According to PBEsol, CsYHgF6 (P312) (+2% uniaxial strain along [0001]) has a strain energy of 0.379 meV per atom and a uniaxial stress σ (positive in tension) of 0.276 GPa.
According to Tersoff (force field), SiGe (P21) (-2% uniaxial strain along [100]) has a strain energy of 2.098 meV per atom and a uniaxial stress σ (positive in tension) of -1.663 GPa.
According to PET-OMat-S (machine-learned potential), ordered Ga0.5Al0.5P (P-4m2) (under biaxial strain of -0.8% in the (110) plane) has a strain energy of 1.119 meV per atom and a mean biaxial stress (tension positive) of -1.069 GPa.
At the HSE06 level, V2Ru3Zn (P4/mmm) (-2.4% uniaxial strain along [001], other dimensions held) shows a strain energy of 9.316 meV per atom and a uniaxial stress σ (positive in tension) of -9.601 GPa.
At the r2SCAN level, ordered Ga0.4Al0.6N (R3m) (under biaxial strain of -1.2% in the (0001) plane) shows a strain energy of 5.172 meV per atom and a mean biaxial stress (tension positive) of -6.251 GPa.
At the AM05 level, TiNiGe (Pnma) (+0.75% biaxial strain in the (001) plane) shows a strain energy of 1.385 meV per atom and a mean biaxial stress (tension positive) of 2.215 GPa.
At the PBEsol+D3(BJ) level, the lithium mercury bromide LiHgBr3 (C2/m) (under biaxial strain of -1% in the (001) plane) shows a strain energy of 0.481 meV per atom and a mean biaxial stress (tension positive) of -0.305 GPa.
According to BLYP, CaMg2N2 (P-3m1) (-1.5% uniaxial strain along [0001]) has a strain energy of 1.522 meV per atom and a uniaxial stress σ (positive in tension) of -2.296 GPa.
At the PET-OMat-S (machine-learned potential) level, anti-CdI2-type Ti2O (P-3m1) (+1.5% shear strain between [11-20] and [1-100]) shows a strain energy of 0.830 meV per atom and a shear stress component of 1.514 GPa.
According to MS-B86bl, Fr2AgAsCl6 (Fm-3m) (under biaxial strain of -1.2% in the (001) plane) has a strain energy of 0.269 meV per atom and a mean biaxial stress (tension positive) of -0.145 GPa.
According to r2SCAN, K2ScSbTe3S (Pm) (+2.4% uniaxial strain along [001]) has a strain energy of 2.299 meV per atom and a uniaxial stress σ (positive in tension) of 0.943 GPa.
According to N12, the magnesium silicide Mg2Si (Fm-3m) (under biaxial strain of -2% in the (111) plane) has a strain energy of 7.864 meV per atom and a mean biaxial stress (tension positive) of -3.174 GPa.
At the rVV10 level, InGaSe2Te (Cm) (under biaxial strain of -1.5% in the (001) plane) shows a strain energy of 3.807 meV per atom and a mean biaxial stress (tension positive) of -1.433 GPa.
According to LDA, CdMgSSe (R3m) (+0.75% biaxial strain in the (0001) plane) has a strain energy of 0.825 meV per atom and a mean biaxial stress (tension positive) of 0.732 GPa.
At the PET-MAD-S 1.6+D3(BJ) (machine-learned potential) level, In2Ga6Se7S (P3m1) (under biaxial strain of -0.5% in the (0001) plane) shows a strain energy of 0.447 meV per atom and a mean biaxial stress (tension positive) of -0.553 GPa.
According to MACE-MPA-0 (machine-learned potential), ScAg3As2O8 (C2/m) (+3% strain along [010], no Poisson relaxation) has a strain energy of 4.818 meV per atom and a uniaxial stress σ (positive in tension) of 3.524 GPa.
At the MS1 level, the zirconium titanium platinum silicide ZrTiPt2Si2 (P-4m2) (under biaxial strain of -0.8% in the (100) plane) shows a strain energy of 2.180 meV per atom and a mean biaxial stress (tension positive) of -2.414 GPa.
According to PET-MAD-S 1.6 (machine-learned potential), RbKAu2SeS (Amm2) (under biaxial strain of -0.5% in the (001) plane) has a strain energy of 0.144 meV per atom and a mean biaxial stress (tension positive) of -0.147 GPa.
At the r2SCAN level, Al2CO (R-3m) (under biaxial strain of +0.75% in the (10-10) plane) shows a strain energy of 1.457 meV per atom and a mean biaxial stress (tension positive) of 3.309 GPa.
According to r²SCAN+D4, CuAlCOCl4 (P-1) (under uniaxial strain of -0.5% in the [100] direction) has a strain energy of 0.037 meV per atom and a uniaxial stress σ (positive in tension) of -0.070 GPa.
According to PBEsol, wurtzite MgTe (+1.5% (0001) biaxial strain, out-of-plane dimension fixed) has a strain energy of 3.728 meV per atom and a mean biaxial stress (tension positive) of 1.178 GPa.
According to PBEsol, the gallium sulfide GaS (Pnnm) (under uniaxial strain of +1% in the [100] direction) has a strain energy of 0.024 meV per atom and a uniaxial stress σ (positive in tension) of 0.027 GPa.
At the rVV10 level, cinnabar-type HgSe (under biaxial strain of +1.5% in the (11-20) plane) shows a strain energy of 1.948 meV per atom and a mean biaxial stress (tension positive) of 0.734 GPa.
According to r²SCAN+D3(BJ), K2HfTeO6 (Fm-3m) (+2.4% strain along [001], no Poisson relaxation) has a strain energy of 8.339 meV per atom and a uniaxial stress σ (positive in tension) of 8.354 GPa.
At the LDA level, Sn2Ge3S2Se3 (R3m) (-2.25% uniaxial strain along [0001], other dimensions held) (remark: doubtful: it relaxed to a cell whose proportions differ from the given one's by over 8%) shows a strain energy of 2.283 meV per atom and a uniaxial stress σ (positive in tension) of -1.530 GPa.
At the PET-OMat-S (machine-learned potential) level, WC-type MoN (sheared by +2.4% between the [11-20] and [0001] axes) shows a strain energy of 2.005 meV per atom and a shear stress component of 2.581 GPa.
At the PET-OMAD-S (machine-learned potential) level, intermetallic V2Al3 (C2/m) (under uniaxial strain of -2% in the [001] direction) shows a strain energy of 2.684 meV per atom and a uniaxial stress σ (positive in tension) of -3.001 GPa.
At the WC level, alpha-GeTe (under uniaxial strain of +2% in the [11-20] direction) shows a strain energy of 2.381 meV per atom and a uniaxial stress σ (positive in tension) of 1.533 GPa.
At the PET-OMat-S (machine-learned potential) level, ZrO2 (Pca21) (+0.5% biaxial strain in the (010) plane) shows a strain energy of 0.643 meV per atom and a mean biaxial stress (tension positive) of 1.733 GPa.
According to LDA, the rubidium gold silicide RbAu3Si (R3m) (+1.5% (11-20) biaxial strain, out-of-plane dimension fixed) has a strain energy of 4.719 meV per atom and a mean biaxial stress (tension positive) of 2.280 GPa.
At the r2SCAN level, Mg4SnSe2Te3 (R3m) (under biaxial strain of -2% in the (0001) plane) shows a strain energy of 6.692 meV per atom and a mean biaxial stress (tension positive) of -2.182 GPa.
At the PBEsol level, the cadmium sulfide CdS (P4_2/mnm) (-3.6% strain along [110], no Poisson relaxation) shows a strain energy of 7.624 meV per atom and a uniaxial stress σ (positive in tension) of -2.628 GPa.